Task: estimate the r²SCAN result for a defect pair of a carbon-on-silicon antisite and magnesium incorporated on the silicon sublattice in 4H-silicon carbide (Si(h) and Si(k) sites, total magnetization 3 μ_B (q = +1) and 2 μ_B (q = 0)) (remark: the spin is unsure).
Answer: mass-weighted lattice relaxation ΔQ between the +1 and 0 charge states 0.64 amu^½ Å and peak atomic displacement for the +1/0 charge-state pair 0.07 Å

Task: estimate the HSE result for nitrogen substituting for oxygen near the interface of amorphous HfO2 on amorphous InGaZn4O7 (a-InGaZn4O7 side, 6.5 Å from interface 2, local coordination 1 Ga + 1 In + 2 Zn) (remark: one site in one model; the glass itself may hold the carrier; includes a wider rearrangement of the stack; not converged with the cell's size; an unsure charge correction; this method missed its lab check; includes rebonding).
Answer: 1D configuration coordinate offset ΔQ, charge states +5/-1 47.6 amu^½ Å

Task: estimate the r²SCAN result for a defect pair of indium at a substitutional site and a nickel interstitial in c-silicon (spin state with total moment 1 μB for defect charge 0 and 0 μB for defect charge -1, metastable form of the defect at charge -1).
Answer: mass-weighted lattice relaxation ΔQ between the 0 and -1 charge states 2.15 amu^½ Å and peak atomic displacement for the 0/-1 charge-state pair 0.25 Å

Q: What does HISS give for titanium incorporated on the hafnium sublattice in HZO (space group Pc) (net magnetization 1 μB (q = +1), 0 μB (q = 0)) (remark: the same atoms are lower as another defect)?
A: The mass-weighted lattice relaxation ΔQ between the +1 and 0 charge states is 3.26 amu^½ Å and the peak atomic displacement for the +1/0 charge-state pair is 0.22 Å.

Q: What does HISS give for a hydrogen interstitial in α-beryllium oxide (spin state with total moment 0 μB for defect charge +1 and 1 μB for defect charge 0, metastable form of the defect at charge +1) (remark: one charge is never the lowest (negative U))?
A: The mass-weighted lattice relaxation ΔQ between the +1 and 0 charge states is 1.62 amu^½ Å and the peak atomic displacement for the +1/0 charge-state pair is 0.87 Å.

Task: estimate the HSE result for osmium incorporated on the zinc sublattice in zincite (zinc oxide) (net magnetization 1 μB (q = +3), 0 μB (q = +2)).
Answer: mass-weighted lattice relaxation ΔQ between the +3 and +2 charge states 2.35 amu^½ Å and peak atomic displacement for the +3/+2 charge-state pair 0.14 Å

Q: What does HSE give for a defect pair of magnesium incorporated on the aluminum sublattice and a hydrogen interstitial in wurtzite aluminum nitride (space group P6_3mc) (spin state with total moment 0 μB for defect charge 0 and 1 μB for defect charge -1, metastable form of the defect at charge -1) (remark: one charge is never the lowest (negative U))?
A: The mass-weighted lattice relaxation ΔQ between the 0 and -1 charge states is 1.63 amu^½ Å and the peak atomic displacement for the 0/-1 charge-state pair is 0.76 Å.

Task: estimate the HISS result for Al on Ga's site next to interstitial O in InGaZnO4 (space group P2/m) (with its cations ordered, net spin 1 μB at charge +1 and 0 μB at charge 0).
Answer: mass-weighted lattice relaxation ΔQ between the +1 and 0 charge states 3.16 amu^½ Å and peak atomic displacement for the +1/0 charge-state pair 0.14 Å

Q: What does HSE give for zinc substituting for hafnium near the interface of amorphous HfO2 on amorphous InGa3Zn2O8 (site in the amorphous HfO2 film, 5.6 Å off interface 2, CN = 7 (O)) (remark: one site in one model; a metastable level; the glass itself may hold the carrier; includes a wider rearrangement of the stack; involves a charge at which the stack's own anions bond to each other; not converged with the cell's size; this method missed its lab check; includes rebonding)?
A: The 1D configuration coordinate offset ΔQ, charge states +1/0 is 19.1 amu^½ Å.

Q: What does HSE give for a defect pair of a monovacancy and a hydrogen interstitial in cubic diamond (carbon) (net magnetization 2 μB (q = -1), 1 μB (q = -2))?
A: The mass-weighted lattice relaxation ΔQ between the -1 and -2 charge states is 0.41 amu^½ Å and the peak atomic displacement for the -1/-2 charge-state pair is 0.11 Å.

Task: estimate the HSE result for Zr on Si's site next to Zr on Si's site in α-quartz SiO2 (space group P3221) (net spin 0 μB at charge 0 and 1 μB at charge -1, in a metastable form at charge -1) (remark: the same atoms are lower as another defect; the pair isn't bound at some charges).
Answer: mass-weighted lattice relaxation ΔQ between the 0 and -1 charge states 6.68 amu^½ Å and peak atomic displacement for the 0/-1 charge-state pair 0.63 Å

Task: estimate the r²SCAN result for ruthenium incorporated on the tin sublattice in cassiterite (tin dioxide) (net magnetization 3 μB (q = +1), 2 μB (q = 0)).
Answer: mass-weighted lattice relaxation ΔQ between the +1 and 0 charge states 1.37 amu^½ Å and peak atomic displacement for the +1/0 charge-state pair 0.06 Å

Task: estimate the HSE result for technetium incorporated on the aluminum sublattice in alpha-alumina (space group R-3c) (net magnetization 1 μB (q = +3), 2 μB (q = +2)).
Answer: mass-weighted lattice relaxation ΔQ between the +3 and +2 charge states 1.11 amu^½ Å and peak atomic displacement for the +3/+2 charge-state pair 0.12 Å

Q: What does r²SCAN give for molybdenum incorporated on the titanium sublattice in rutile titanium dioxide (space group P4_2/mnm) (net magnetization 1 μB (q = +1), 2 μB (q = 0)) (remark: depends on the cell's size)?
A: The mass-weighted lattice relaxation ΔQ between the +1 and 0 charge states is 2.58 amu^½ Å and the peak atomic displacement for the +1/0 charge-state pair is 0.12 Å.

Task: estimate the DD-r²SCAN result for vanadium incorporated on the gallium sublattice in beta-gallium oxide (Ga sublattice position coordinated by 6 O atoms, mean separation 2.00 Å, total spin magnetization 1 μB (charge state +1), 2 μB (charge state 0)).
Answer: mass-weighted lattice relaxation ΔQ between the +1 and 0 charge states 1.43 amu^½ Å and peak atomic displacement for the +1/0 charge-state pair 0.12 Å

Task: estimate the r²SCAN result for a phosphorus interstitial in zincblende indium phosphide (net magnetization 0 μB (q = +1), 1 μB (q = 0)).
Answer: mass-weighted lattice relaxation ΔQ between the +1 and 0 charge states 15.77 amu^½ Å and peak atomic displacement for the +1/0 charge-state pair 1.28 Å

Task: estimate the HSE result for interstitial O near the interface of amorphous Al2O3 on amorphous InGaZn4O7 (6.7 Å into the amorphous InGaZn4O7 from interface 1, bonded to 2 O at charge +2, bonded to 1 Ga + 1 In + 2 Zn at charge -2) (remark: one site in one model; the glass itself may hold the carrier; this method missed its lab check; includes rebonding).
Answer: 1D configuration coordinate offset ΔQ, charge states 0/-2 19.4 amu^½ Å

Q: What does r²SCAN give for a gallium-on-arsenic antisite in cubic gallium arsenide (net magnetization 3 μB (q = +1), 2 μB (q = 0)) (remark: the spin is unsure; one charge would lose its carrier to a band)?
A: The mass-weighted lattice relaxation ΔQ between the +1 and 0 charge states is 2.32 amu^½ Å and the peak atomic displacement for the +1/0 charge-state pair is 0.10 Å.

Q: What does HISS give for a hydrogen interstitial in h-boron nitride (space group P6_3/mmc) (net magnetization 1 μB (q = 0), 0 μB (q = -1)) (remark: one charge is never the lowest (negative U))?
A: The mass-weighted lattice relaxation ΔQ between the 0 and -1 charge states is 1.60 amu^½ Å and the peak atomic displacement for the 0/-1 charge-state pair is 0.21 Å.

Task: estimate the HSE result for Sn on Y's site in cubic Y2O3 (space group Ia-3) (on the Y site with 6 O neighbours at a mean 2.28 Å, net spin 1 μB at charge -2 and 0 μB at charge -3) (remark: one charge is never the lowest (negative U)).
Answer: mass-weighted lattice relaxation ΔQ between the -2 and -3 charge states 2.29 amu^½ Å and peak atomic displacement for the -2/-3 charge-state pair 0.17 Å

Q: What does HSE give for an O vacancy in the near-interface region of the SiO2/4H-SiC stack with polar interfaces, model 3 (5.2 Å into amorphous SiO2 from interface 2 (C face, (000-1), of 4H-SiC), site bonded to 2 Si) (remark: one site in one model; not converged with the cell's size; this method missed its lab check; includes rebonding)?
A: The 1D configuration coordinate offset ΔQ, charge states +2/0 is 11.2 amu^½ Å.

Task: estimate the HISS result for a defect pair of carbon at a substitutional site and carbon at a substitutional site in alpha-germanium (spin state with total moment 0 μB for defect charge -2 and 1 μB for defect charge -3, metastable form of the defect at charge -2) (remark: the pair isn't bound at some charges).
Answer: mass-weighted lattice relaxation ΔQ between the -2 and -3 charge states 2.00 amu^½ Å and peak atomic displacement for the -2/-3 charge-state pair 0.10 Å

Q: What does HSE give for O_i point defect near the interface of a-ZrO2 on a-Al2O3 (located 4.4 Å inside the amorphous ZrO2 layer from interface 2, coordinated by 2 O + 1 Zr at charge +2 and by 3 Zr at charge -2) (remark: one site in one model; includes a wider rearrangement of the stack; the defect moves or rebonds away from this site; its depth differs with its charge; this method missed its lab check; includes rebonding)?
A: The 1D configuration coordinate offset ΔQ, charge states 0/-2 is 9.1 amu^½ Å.

Q: What does HSE give for Cu_i near the SiO2/Si3N4 interface (0.5 Å into the amorphous SiO2 from interface 2, bonded to 2 N + 2 O at charge +2, bonded to 1 N + 1 O + 2 Si at charge -1) (remark: one site in one model; not converged with the cell's size; its depth differs with its charge; this method missed its lab check; includes rebonding)?
A: The 1D configuration coordinate offset ΔQ, charge states +1/-1 is 40.3 amu^½ Å.

Q: What does r²SCAN give for the zinc vacancy in sphalerite zinc selenide (net magnetization 1 μB (q = +1), 0 μB (q = 0)) (remark: the same atoms are lower as another defect; the spin is unsure; one charge would lose its carrier to a band; depends on the cell's size)?
A: The mass-weighted lattice relaxation ΔQ between the +1 and 0 charge states is 1.44 amu^½ Å and the peak atomic displacement for the +1/0 charge-state pair is 0.06 Å.

Q: What does HSE give for Tc on Zr's site in monoclinic ZrO2 (space group P21/c) (net spin 2 μB at charge -3 and 1 μB at charge -4, in a metastable form at charge -3) (remark: one charge is never the lowest (negative U))?
A: The mass-weighted lattice relaxation ΔQ between the -3 and -4 charge states is 8.09 amu^½ Å and the peak atomic displacement for the -3/-4 charge-state pair is 0.94 Å.

Task: estimate the DD-r²SCAN result for a vacancy of O next to a vacancy of O in monoclinic HfO2 (space group P21/c) (on the O site with 4 Hf neighbours at a mean 2.20 Å and the O site with 4 Hf neighbours at a mean 2.20 Å, net spin 0 μB at charge -2 and 1 μB at charge -3) (remark: the spin is unsure; a lower electronic state was found).
Answer: mass-weighted lattice relaxation ΔQ between the -2 and -3 charge states 1.72 amu^½ Å and peak atomic displacement for the -2/-3 charge-state pair 0.06 Å

Q: What does HSE give for an O vacancy near the interface of HfO2/SiO2 on Si(110) (0.8 Å into the amorphous SiO2 from interface 1, the upper (110) face of Si against SiO2, at a site bonded to 2 Si) (remark: one site in one model; this method missed its lab check; includes rebonding)?
A: The 1D configuration coordinate offset ΔQ, charge states +1/0 is 13.3 amu^½ Å.

Q: What does HISS give for silver incorporated on the gallium sublattice in CuAu-I ordered InGaAs2 (net magnetization 1 μB (q = -1), 0 μB (q = -2))?
A: The mass-weighted lattice relaxation ΔQ between the -1 and -2 charge states is 2.21 amu^½ Å and the peak atomic displacement for the -1/-2 charge-state pair is 0.08 Å.

Task: estimate the HSE result for a defect pair of magnesium incorporated on the silicon sublattice and a silicon-on-nitrogen antisite in beta-silicon nitride (at the N site with 3 Si neighbors (average distance 1.74 Å), spin moment 1 μB in the +2 charge state and 0 μB in the +1 charge state, with the +1 charge state in a metastable structure) (remark: it has rearranged away from the named sites).
Answer: mass-weighted lattice relaxation ΔQ between the +2 and +1 charge states 2.53 amu^½ Å and peak atomic displacement for the +2/+1 charge-state pair 0.25 Å

Task: estimate the DD-r²SCAN result for rhenium incorporated on the titanium sublattice in antiferrodistortive strontium titanate (net magnetization 0 μB (q = +3), 1 μB (q = +2)) (remark: depends on the cell's size; may include a distortion of the host itself).
Answer: mass-weighted lattice relaxation ΔQ between the +3 and +2 charge states 1.64 amu^½ Å and peak atomic displacement for the +3/+2 charge-state pair 0.09 Å

Q: What does HSE06+D3(BJ) give for an O monovacancy near the interface of SnO(001) capped with amorphous Al2O3 (site in the amorphous Al2O3 film, 0.8 Å off interface 2, CN = 2 (Al)) (remark: one site in one model; one charge is only metastable; includes a wider rearrangement of the stack; not converged with the cell's size; a lower structure may be missing; this method missed its lab check; includes rebonding)?
A: The 1D configuration coordinate offset ΔQ, charge states +2/+1 is 15.0 amu^½ Å.